Computed values

formula & space group & functional & absolute value of the nuclear quadrupole coupling constant of calcium [MHz] & highest nuclear quadrupole resonance frequency of calcium [MHz] \\
\hline
Sr$_{2}$CaPt & No. 62 & DFT (r2SCAN) & 3.61 & 0.769 \\